Simulation summary

1. WSi2C3 (P3m1), at p = 6 GPa: PBEsol volume per atom 10.8 Å³ per atom
2. PdNiAu6 (I4/mmm), ε_biax = -1% in the (001) plane: LDA calculated Eg 0.00 eV
3. MoCoPt2 (Pmm2), parallel spin alignment: PBEsol magnetic moment per atom 0.49 Bohr magnetons per atom
4. BeMg3S4 (P-43m): PBEsol (remark: without LO-TO splitting) highest phonon wavenumber at q = 0 (without LO–TO splitting) 478 cm-1
5. zirconium ditelluride, atomically thin sheet: PBEsol vacuum work function 4.89 eV
6. ordered In0.75Al0.25P (R-3m), uniaxially strained by -3% along [0001]: LDA DOS within ~0.2 eV of EF 0.476 states/eV per atom
7. ScTlSe2 (R-3m): PBEsol ΔEf -1.24 eV per atom
8. CsGeO6Cl (P312), +1.6% uniaxial strain along [11-20], other dimensions held: optB88-vdW calculated smallest direct gap 2.476 eV